DFT results

We ran PBEsol on Zr6RhNi (Pm-3) and found that its computed band gap is 0.00 eV.
When Ba3SrZnAu (Pmm2) is calculated with r2SCAN, the density of states within about 0.4 eV of the Fermi level is 1.157 states/eV per atom and the highest zone-centre vibration of the computed cell is 100.0 cm⁻¹.
When TaFe4Pd (F-43m) is calculated with rev-vdW-DF2, the formation energy is -0.18 eV/atom.
When AlLaSn (P6_3/mmc) is calculated with PBEsol, the elastic constant C44 is 56.49 GPa, the Drude plasma energy (mean over directions) is 2.282 eV, the Drude plasma energy (in the basal plane) is 2.445 eV, the Drude plasma energy (along c) is 1.915 eV, the resistivity times mean free path, ρλ (mean over directions) is 55.85 10⁻¹⁶ Ω m² and the resistivity times mean free path, ρλ (in the basal plane) is 50.27 10⁻¹⁶ Ω m².
We ran r2SCAN on Ta2Mo (P4/mmm) and found that its volume is 17.1 Å³/atom.
We ran LDA on LiIn2PS2 (I-4m2) (remark: doubtful: it includes the strain energy of another functional's geometry) and found that its formation energy is -0.74 eV/atom.
We ran HSE06+D3 on SiSSe (Ima2) (2 GPa) (remark: without LO-TO splitting) and found that its highest zone-center phonon frequency is 608 cm-1.
When Ag3LiS2 (R-3m) is calculated with PBEsol, the computed band gap is 2.12 eV.
When DyIrSi3 (I4mm) is calculated with LDA+U, the density of states within about 0.2 eV of the Fermi level is 0.336 states/eV per atom, the spin polarisation near the Fermi level is -18.78 % and the largest spin moment on one atom is 4.912 μB. Measurements on DyIrSi3 (I4mm) find an ordered moment of 8.7 μB (for Dy, average moment, incommensurate modulated structure, 161Dy Mossbauer).
When InGa5B2Sb8 (R3m) (-3% uniaxial deformation along [11-20]) is calculated with r2SCAN, the lowest optical phonon at the zone centre (negative if imaginary) is 24.20 cm⁻¹.
We ran HSE06 on Mg4Bi2O (I4/mmm) and found that its computed smallest direct gap is 1.068 eV.
We ran DD-RSH-CAM on TaIrSi (F-43m) and found that its computed band gap is 1.31 eV.
When Ti3Ir2Ga3 (P-62m) is calculated with r2SCAN, the density of states within about 0.4 eV of the Fermi level is 0.416 states/eV per atom.
When LiRu2B2 (P4/mbm) is calculated with MACE-MPA-0 (machine-learned potential), the lowest optical phonon at the zone centre (negative if imaginary) is 132.3 cm⁻¹.
When ZnCd3In2P2N8 (P1) is calculated with r2SCAN, the mean distance from Cd to its 4 nearest neighbours is 2.235 Å.
When HfPtSi (F-43m) (5 GPa) is calculated with PBEsol, the lowest optical phonon at the zone centre (negative if imaginary) is 194.1 cm⁻¹, the mean lattice thermal conductivity at 300 K is 34.52 W/(m K) and the mean lattice thermal conductivity at 300 K with a single isotope of each element is 35.64 W/(m K).